Simulation summary

Q: What does r2SCAN+rVV10 give for Ge5Te3 (#11)?
A: The density ρ is 5.72 g/cm^3, the formation energy with respect to competing phases is 65 meV atom⁻¹, the crystal binding energy relative to isolated atoms is 3.46 eV/atom and the electronic density of states at the Fermi level N(E_F) is 0.06 per eV per atom.

Q: What does r²SCAN give for ordered Mg0.5Zn0.5O (#156)?
A: The density ρ is 4.28 g/cm^3 and the crystal binding energy relative to isolated atoms is 4.47 eV/atom.

Task: estimate the r²SCAN result for MnCoSi4 (#123).
Answer: density ρ 5.04 g/cm^3, formation energy with respect to competing phases 69 meV atom⁻¹, crystal binding energy relative to isolated atoms 4.69 eV/atom and electronic density of states at the Fermi level N(E_F) 0.19 per eV per atom

Task: estimate the r²SCAN result for VTlH (Pmmn).
Answer: density ρ 9.30 g/cm^3, formation energy with respect to competing phases 71 meV atom⁻¹, crystal binding energy relative to isolated atoms 3.15 eV/atom and electronic density of states at the Fermi level N(E_F) 0.27 per eV per atom

Task: estimate the r2SCAN+rVV10 result for Y4TiF16 (#2).
Answer: density ρ 4.20 g/cm^3, formation energy with respect to competing phases 62 meV atom⁻¹ and crystal binding energy relative to isolated atoms 6.02 eV/atom

Q: What does PBEsol give for δ-Ni2Al3 (P-3m1)?
A: The density ρ is 4.88 g/cm^3 and the electronic density of states at the Fermi level N(E_F) is 0.26 per eV per atom.
Experiment gives it a density of 4.787 g/cm³ (X-ray).

Q: What does r2SCAN+U give for BaNi2HfO6 (#8)?
A: The density ρ is 7.17 g/cm^3 and the formation energy with respect to competing phases is 58 meV atom⁻¹.

Task: estimate the r²SCAN result for Cr3Co2SiC (#227).
Answer: density ρ 7.17 g/cm^3, formation energy with respect to competing phases 48 meV atom⁻¹, crystal binding energy relative to isolated atoms 4.73 eV/atom and electronic density of states at the Fermi level N(E_F) 0.46 per eV per atom

Task: estimate the r²SCAN result for V4Pd21 (I4/m).
Answer: density ρ 11.03 g/cm^3, formation energy with respect to competing phases 19 meV atom⁻¹, crystal binding energy relative to isolated atoms 4.39 eV/atom and electronic density of states at the Fermi level N(E_F) 0.81 per eV per atom

Q: What does r2SCAN+rVV10 give for Y2Co2Se5 (P-4m2)?
A: The density ρ is 5.46 g/cm^3, the formation energy with respect to competing phases is 45 meV atom⁻¹ and the crystal binding energy relative to isolated atoms is 4.88 eV/atom.

Task: estimate the r²SCAN result for SrNiN (#63).
Answer: density ρ 4.82 g/cm^3, formation energy with respect to competing phases 56 meV atom⁻¹ and crystal binding energy relative to isolated atoms 4.34 eV/atom

Task: estimate the r²SCAN result for VPd2 (#15).
Answer: density ρ 10.05 g/cm^3, formation energy with respect to competing phases 36 meV atom⁻¹, crystal binding energy relative to isolated atoms 4.57 eV/atom and electronic density of states at the Fermi level N(E_F) 0.64 per eV per atom

Task: estimate the r²SCAN result for Ba2ZnZrS5 (#2).
Answer: density ρ 4.29 g/cm^3, formation energy with respect to competing phases 42 meV atom⁻¹ and crystal binding energy relative to isolated atoms 4.80 eV/atom

Task: estimate the r²SCAN result for LaMn2Si2 (#139).
Answer: density ρ 5.48 g/cm^3, formation energy with respect to competing phases -79 meV atom⁻¹, crystal binding energy relative to isolated atoms 4.58 eV/atom and electronic density of states at the Fermi level N(E_F) 0.58 per eV per atom

Task: estimate the r²SCAN result for Li4O(O2) (C2/m).
Answer: density ρ 2.12 g/cm^3 and crystal binding energy relative to isolated atoms 3.80 eV/atom

Task: estimate the r²SCAN result for Al3BO6 (#62).
Answer: density ρ 3.77 g/cm^3, formation energy with respect to competing phases 15 meV atom⁻¹ and crystal binding energy relative to isolated atoms 6.53 eV/atom

Q: What does r²SCAN give for Hf2VN4 (#194)?
A: The density ρ is 9.50 g/cm^3, the formation energy with respect to competing phases is 68 meV atom⁻¹ and the electronic density of states at the Fermi level N(E_F) is 0.51 per eV per atom.

Task: estimate the r2SCAN+rVV10 result for SbTe2 (#164) (without spin polarization).
Answer: density ρ 6.56 g/cm^3, crystal binding energy relative to isolated atoms 2.64 eV/atom and electronic density of states at the Fermi level N(E_F) 0.678 per eV per atom

Q: What does r2SCAN+U give for LaRu3V2O14 (#5)?
A: The density ρ is 5.10 g/cm^3 and the formation energy with respect to competing phases is 76 meV atom⁻¹.

Q: What does r²SCAN give for ordered In0.5Ga0.25Al0.25As (#82)?
A: The density ρ is 5.11 g/cm^3, the formation energy with respect to competing phases is 7 meV atom⁻¹ and the crystal binding energy relative to isolated atoms is 3.30 eV/atom.

Q: What does r2SCAN+U give for LiMg8Mn2ScV3O15 (#1)?
A: The density ρ is 4.26 g/cm^3 and the formation energy with respect to competing phases is 33 meV atom⁻¹.

Q: What does r²SCAN give for MgSi5 (#57)?
A: The density ρ is 2.21 g/cm^3, the formation energy with respect to competing phases is 90 meV atom⁻¹, the crystal binding energy relative to isolated atoms is 4.14 eV/atom and the electronic density of states at the Fermi level N(E_F) is 0.05 per eV per atom.

Task: estimate the r2SCAN+rVV10 result for Ga2SnO3 (#12) (without spin polarization).
Answer: density ρ 6.34 g/cm^3, crystal binding energy relative to isolated atoms 4.76 eV/atom and electronic density of states at the Fermi level N(E_F) 0.082 per eV per atom

Q: What does r2SCAN+rVV10 give for ordered In0.5Ga1.5S3 (#8)?
A: The density ρ is 4.06 g/cm^3, the formation energy with respect to competing phases is 38 meV atom⁻¹ and the crystal binding energy relative to isolated atoms is 3.79 eV/atom.